First-principles data

When As1 B4 P3 (I-42m) is calculated with QSGW, the calculated smallest direct gap is 2.182 eV.
We ran HISS on La1 Mn1 O6 Sb1 (P312) (-2% (0001) biaxial strain) and found that its net spin moment is 0.33 μ_B/atom.
We ran HSE06 on Ag1 Cu1 Ga2 O4 (P-6m2) and found that its bulk elastic modulus is 162 GPa.
We ran PBEsol on Pb3ZnHg2Te6 (Cmmm) and found that its D(E) averaged from about 0.4 eV below to about 0.4 eV above EF is 0.326 states/eV per atom.
We ran AM05 on Au1 In4 Pd2 (C2/m) (remark: doubtful: it includes the strain energy of another functional's geometry) and found that its enthalpy of formation is -0.34 eV per atom.
We ran MACE-MPA-0 (machine-learned potential) on Ge1 Hg2 P4 Sn1 (I-4) and found that its elastic stiffness coefficient c44 is 26.40 GPa, its Poisson's ratio from the Hill-averaged bulk and shear moduli is 0.348, its longitudinal sound speed in the polycrystalline material is 3.966 km/s, its polycrystalline transverse sound velocity is 1.913 km/s and its Debye temperature (elastic) is 220.7 K.
We ran PBEsol on Ag1 Hf2 N3 (P-3m1) and found that its ρ is 11.18 g cm⁻³, its average nearest-neighbor distance ⟨dNN⟩ is 2.216 Å, its a is 3.261 Å, its c-axis lattice parameter is 8.180 Å and its mean distance between the silver site and the 6 closest atoms is 2.584 Å.
We ran PBEsol on Ag1 Au1 In2 Ni1 (P3m1) (uniaxially strained by -2% along [11-20]) and found that its calculated band gap Eg is 0.00 eV.
We ran SevenNet-l3i5 (machine-learned potential) on Cl2 Hg1 Pb2 Se2 (C2/m) and found that its atomic volume is 34.7 A^3/atom.
We ran HSE06+D3(BJ) on ZrTaReMoS8 (Pmm2) and found that its enthalpy of formation is -1.16 eV per atom.
When PdSBr (C2/m) (+1.5% biaxial strain in the (001) plane) is calculated with r2SCAN+rVV10, the longest Br–neighbour distance in the first coordination sphere is 2.505 Å and the out-of-plane strain normal to (001) is -1.264 %.
When Al1 Cl3 (P2_1/c) (at 8 gigapascals) is calculated with GLLB-SC, the effective mass of electrons is 0.80 m0.
When Ru5 Ta2 (R-3m) is calculated with PET-OMAD-S (machine-learned potential), the enthalpy of formation is 0.12 eV per atom.
When Bi1 O6 Sb1 Sr2 (R-3) is calculated with MACE-MPA-0 (machine-learned potential), the G_VRH is 42.89 GPa, the Young's modulus (Voigt–Reuss–Hill average) is 114.7 GPa, the elastic stiffness coefficient c11 is 206.7 GPa, the elastic stiffness coefficient c12 is 102.8 GPa, the elastic stiffness coefficient c13 is 72.08 GPa and the elastic stiffness coefficient c33 is 162.7 GPa.
When As3 La2 Ni1 Rh4 (P-4m2) is calculated with r2SCAN (remark: doubtful), the spin polarisation of the electronic states near the Fermi level is -31.22 % and the maximum atom-resolved spin moment is 0.702 Bohr magnetons.
When Pt1 Se8 Sn1 Ti2 (P2/m) is calculated with rev-vdW-DF2, the atomic volume is 23.1 A^3/atom.
We ran r2SCAN on Ba2Ag4Sn3P (P-4m2) (+1.5% shear strain between [110] and [001]) and found that its average nearest-neighbor distance ⟨dNN⟩ is 2.931 Å, its shortest Ag–X distance (X in the first shell) is 2.739 Å and its longest Ag–neighbour distance in the first coordination sphere is 2.805 Å.
When Al4 Ga1 N2 P3 (I-4m2) is calculated with HSE06, the calculated band gap Eg is 0.60 eV.
We ran rSCAN on orthorhombic BeSiN2 (Pna2_1) (+1.5% (001) biaxial strain) and found that its calculated smallest direct gap is 6.023 eV.
When Ge1 O4 W1 (Pnna) (+2% (001) biaxial strain) is calculated with PBEsol, the effective mass of electrons is 1.54 m0.
We ran r2SCAN+D3(BJ) on In3 Te4 (R-3m) (uniaxially strained by -1.5% along [0001]) and found that its mean transverse normal strain is 0.278 %.
When As2 Lu3 Se1 (P-3m1) is calculated with r2SCAN, the ρ is 9.153 g cm⁻³, the average nearest-neighbor distance ⟨dNN⟩ is 2.802 Å, the a is 4.010 Å, the c-axis lattice parameter is 9.818 Å and the mean distance between the lutetium site and the 6 closest atoms is 2.836 Å.
When C6H21AlN3P (Cc) is calculated with rVV10 (remark: without LO-TO splitting), the maximum zone-center phonon frequency (no LO-TO splitting) is 3056 cm^-1.
We ran r2SCAN+D3(BJ) on C8H6S2 (P2_1/c) (uniaxial ε_[001] = +1.5%, ε⊥ = 0) (remark: doubtful) and found that its directional harmonic mean hole mass ⟨1/mh*⟩⁻¹ is 4.071 m0.